We ran RPBE on the (102) surface plane of Cu₂CdGeTe₄ [No. 121] (remark: relaxed again to a volume 9% larger than its try's) and found that its H adsorption energy (RPBE) is -0.25 eV, its RPBE adsorption energy of CO is -0.44 eV and its RPBE adsorption energy of H relative to that of CO is 0.20 eV.
We ran RPBE on the (001) surface plane of Fe₅Co₆Al [No. 71] and found that its H adsorption energy (RPBE) is -0.52 eV.
When the (100) surface plane of Zr₃Fe₂Si₃ [No. 63] (slab: large) is calculated with RPBE, the H adsorption energy (RPBE) is -0.98 eV.
When DyCoSi₂ [No. 63] is calculated with RPBE, the H adsorption energy (RPBE) is -0.32 eV.
When the (101̄0) surface plane of Ta₂AlC MAX phase [No. 194] (slab: large) is calculated with RPBE, the H adsorption energy (RPBE) is -0.306 eV.
When the (0001) surface of Nb2Fe3Ir [P63/mmc] is calculated with RPBE, the H adsorption energy (RPBE) is -0.729 eV.
When the (110) surface plane of L21 Rh₂CuSn is calculated with RPBE, the H adsorption energy (RPBE) is -0.49 eV, the RPBE adsorption energy of CO is -1.78 eV and the RPBE adsorption energy of H relative to that of CO is 1.29 eV.
We ran RPBE on the (010) surface plane of BaYNi [No. 63] and found that its H adsorption energy (RPBE) is -0.62 eV, its RPBE adsorption energy of CH₃ is 0.47 eV and its RPBE adsorption energy of H relative to that of CH₃ is -1.09 eV.
When the (001) surface plane of Mn₂Fe₃Ga₃ [No. 47] is calculated with RPBE, the H adsorption energy (RPBE) is 0.074 eV.
When the (101) surface plane of WMnP₂ [No. 11] (slab: large) is calculated with RPBE, the H adsorption energy (RPBE) is -0.14 eV, the Cl adsorption energy (RPBE) is -0.55 eV and the ΔE_H* − ΔE_Cl* (RPBE) is 0.41 eV.
When the (110) surface of Nb5Te4 [I4/m] is calculated with RPBE, the H adsorption energy (RPBE) is 0.07 eV.
We ran RPBE on the (011̄2) surface plane of CaTi₂N₃ [No. 164] (slab: large) and found that its H adsorption energy (RPBE) is -0.20 eV, its RPBE adsorption energy of OH is -1.118 eV and its RPBE adsorption energy of H relative to that of OH is 0.91 eV.
We ran RPBE on the (110) surface plane of Li₂ZnGeTe₄ [No. 82] and found that its H adsorption energy (RPBE) is 0.43 eV.
When the (11-20) surface of Co2Al [P-3m1] is calculated with RPBE, the H adsorption energy (RPBE) is -0.587 eV, the RPBE adsorption energy of CO is -1.73 eV and the RPBE adsorption energy of H relative to that of CO is 1.14 eV.
When CaCu₂Zn₉ [No. 141] is calculated with RPBE (remark: relaxed again to a volume 9% larger than its try's), the H adsorption energy (RPBE) is -0.027 eV.
We ran RPBE on the (0001) surface plane of FeRh₄Ge₂ [No. 166] and found that its H adsorption energy (RPBE) is 0.25 eV, its S adsorption energy (RPBE) is -0.699 eV and its ΔE_H* − ΔE_S* (RPBE) is 0.95 eV.
When the (111) surface plane of spinel CoRh₂O₄ is calculated with RPBE, the H adsorption energy (RPBE) is -0.35 eV, the RPBE adsorption energy of OOH is 2.967 eV and the RPBE adsorption energy of H relative to that of OOH is -3.31 eV.
When the (001) surface plane of ZrCo₂Si₂ [No. 139] is calculated with RPBE, the H adsorption energy (RPBE) is -0.42 eV, the N adsorption energy (RPBE) is -1.45 eV and the ΔE_H* − ΔE_N* (RPBE) is 1.03 eV.
When the (100) surface of YBiRu2O7 [Imma] is calculated with RPBE (remark: relaxed again into space group I2_12_12_1), the H adsorption energy (RPBE) is -1.137 eV.
When the (102) surface plane of BaZnAsF [No. 129] is calculated with RPBE, the H adsorption energy (RPBE) is 0.95 eV.
When the (210) surface plane of Rh₂As [No. 62] is calculated with RPBE, the H adsorption energy (RPBE) is -0.55 eV, the RPBE adsorption energy of CO is -1.788 eV and the RPBE adsorption energy of H relative to that of CO is 1.24 eV.
When the (101̄0) surface plane of 1T-RhTe₂ [No. 164] (slab: large) is calculated with RPBE, the H adsorption energy (RPBE) is 0.15 eV, the N adsorption energy (RPBE) is 2.38 eV and the ΔE_H* − ΔE_N* (RPBE) is -2.227 eV.
We ran RPBE on the (111) surface plane of UFeIr₂ [No. 123] and found that its H adsorption energy (RPBE) is -0.48 eV, its O adsorption energy (RPBE) is -0.95 eV and its ΔE_H* − ΔE_O* (RPBE) is 0.47 eV.
When the (101̄1) surface plane of Pd₃Se₂ [No. 155] is calculated with RPBE, the H adsorption energy (RPBE) is 0.31 eV, the RPBE adsorption energy of OH is 1.12 eV and the RPBE adsorption energy of H relative to that of OH is -0.82 eV.